Compound, Functional, Remark, Result
V adatom on a free-standing 1T-HfSe2 monolayer containing a single top-layer Se vacancy, HSE06+rVV10 on r²SCAN+rVV10 geometries, the same calculation in r2SCAN+rVV10 missed its lab check; may not be converged, "energy at the top of the pass-through barrier, relative to the atom far from the sheet -1.09 eV; energy change from an adatom on the pristine sheet to the transition state for crossing the sheet 1.62 eV"
"Na adatom on free-standing single-layer 1H-MoS2 under 6% biaxial tensile strain, with one S vacancy in the top face and one in the bottom face as close as possible", rev-vdW-DF2 on r²SCAN+rVV10 geometries, "the same calculation in r2SCAN+rVV10 missed its lab check; the highest hop lies on one face, not in the crossing", "energy at the top of the pass-through barrier, relative to the atom far from the sheet -0.79 eV; energy change from an adatom on the pristine sheet to the transition state for crossing the sheet 1.24 eV"
single N atom on a freestanding 1H-WS2 monolayer with one S vacancy in the top surface, HSE06-D3(BJ) on r²SCAN+rVV10 geometries, "r2SCAN+rVV10 missed the one such barrier measured; a lower path may be missing; partly strain, at r2SCAN+rVV10's lattice constant", "ΔE from the free atom to the saddle point for through-sheet diffusion 1.27 eV; relative energy at the transition state for passing through the sheet (reference ½ N2) 6.14 eV; energy at the highest point of the path through the sheet, relative to an adatom on the pristine sheet 2.10 eV"
Zr single atom on a free-standing 1H-MoSe2 monolayer with a single O-for-Se substitution in the top Se layer, r²SCAN+rVV10, "this method missed its lab check; the top is a crossing of two electronic states; the highest hop lies on one face, not in the crossing", "energy at the top of the pass-through barrier, relative to the atom far from the sheet -2.24 eV; transition-state energy for passing through the sheet, relative to bulk Zr 3.71 eV; energy change from an adatom on the pristine sheet to the transition state for crossing the sheet 0.14 eV"
one Sc atom on a free-standing octahedral (1T) TiS2 monolayer missing one S atom from the upper face and a nearest S atom from the lower face, rev-vdW-DF2 on r²SCAN+rVV10 geometries, the same calculation in r2SCAN+rVV10 missed its lab check; the empty opening is metastable, "energy at the top of the pass-through barrier, relative to the atom far from the sheet -4.44 eV; energy change from an adatom on the pristine sheet to the transition state for crossing the sheet 1.67 eV"
one O atom on free-standing graphene with a divacancy whose 4 rim atoms each carry one H, HSE06-D3(BJ) on r²SCAN+rVV10 geometries, "r2SCAN+rVV10 missed the one such barrier measured; partly strain, at r2SCAN+rVV10's lattice constant", "ΔE from the free atom to the saddle point for through-sheet diffusion -1.09 eV; relative energy at the transition state for passing through the sheet (reference ½ O2) 1.59 eV; energy at the highest point of the path through the sheet, relative to an adatom on the pristine sheet 0.51 eV"
"Mn/InSe monolayer with one upper-face Se monovacancy (one Mn atom, no substrate)", RPBE on r²SCAN+rVV10 geometries, the same calculation in r2SCAN+rVV10 missed its lab check, "energy at the top of the pass-through barrier, relative to the atom far from the sheet -0.72 eV; energy change from an adatom on the pristine sheet to the transition state for crossing the sheet -0.37 eV"
one N atom on free-standing monolayer h-BN with a single B vacancy whose 3 rim atoms are replaced by O, r²SCAN+rVV10, "r2SCAN+rVV10 missed the one such barrier measured; the highest hop lies on one face, not in the crossing; the top is a crossing of two spin states, not a saddle; changing places with one of the sheet's atoms may be far easier", "ΔE from the free atom to the saddle point for through-sheet diffusion 0.87 eV; relative energy at the transition state for passing through the sheet (reference ½ N2) 5.64 eV; energy at the highest point of the path through the sheet, relative to an adatom on the pristine sheet 1.05 eV"
one S atom on free-standing monolayer 1H-WS2 with one S vacancy in the upper face, HSE06-D3(BJ) on r²SCAN+rVV10 geometries, "r2SCAN+rVV10 missed the one such barrier measured; bonds of the sheet break open; the guest pulls one of the sheet's atoms from its place; changing places with one of the sheet's atoms may be far easier; partly strain, at r2SCAN+rVV10's lattice constant", "ΔE from the free atom to the saddle point for through-sheet diffusion 1.11 eV; energy at the highest point of the path through the sheet, relative to an adatom on the pristine sheet 3.04 eV"
one Se atom on free-standing graphene with a divacancy whose 4 rim atoms each carry one H, RPBE-D3(0) on r²SCAN+rVV10 geometries, "r2SCAN+rVV10 missed the one such barrier measured; partly strain, at r2SCAN+rVV10's lattice constant", ΔE from the free atom to the saddle point for through-sheet diffusion 1.03 eV
"one P atom on free-standing monolayer 1H-MoS2 with two S vacancies, one in each face and as close as they can be", HSE06-D3(BJ) on r²SCAN+rVV10 geometries, "r2SCAN+rVV10 missed the one such barrier measured; bonds of the sheet break open; partly strain, at r2SCAN+rVV10's lattice constant", "ΔE from the free atom to the saddle point for through-sheet diffusion -3.30 eV; energy at the highest point of the path through the sheet, relative to an adatom on the pristine sheet -2.42 eV"
one Re adatom on free-standing monolayer h-BN carrying a single Stone-Wales defect, RPBE on r²SCAN+rVV10 geometries, the same calculation in r2SCAN+rVV10 missed its lab check, "energy at the top of the pass-through barrier, relative to the atom far from the sheet 0.80 eV; energy change from an adatom on the pristine sheet to the transition state for crossing the sheet 0.63 eV"
one Re atom on free-standing monolayer 1H-MoTe2 with one Te vacancy in the upper face, r²SCAN+rVV10, this method missed its lab check; the top is a crossing of two electronic states, "energy at the top of the pass-through barrier, relative to the atom far from the sheet -1.39 eV; transition-state energy for passing through the sheet, relative to bulk Re 6.57 eV; energy change from an adatom on the pristine sheet to the transition state for crossing the sheet 0.09 eV"
single B atom on a freestanding 1H-WS2 monolayer with one S vacancy in the top surface, HSE06-D3(BJ) on r²SCAN+rVV10 geometries, "r2SCAN+rVV10 missed the one such barrier measured; bonds of the sheet break open; partly strain, at r2SCAN+rVV10's lattice constant", "ΔE from the free atom to the saddle point for through-sheet diffusion -2.49 eV; energy at the highest point of the path through the sheet, relative to an adatom on the pristine sheet -0.34 eV"
one S atom on free-standing pristine monolayer 1H-MoS2, RPBE-D3(0) on r²SCAN+rVV10 geometries, "r2SCAN+rVV10 missed the one such barrier measured; bonds of the sheet break open; the guest pulls one of the sheet's atoms from its place; changing places with one of the sheet's atoms may be far easier; partly strain, at r2SCAN+rVV10's lattice constant", ΔE from the free atom to the saddle point for through-sheet diffusion 3.31 eV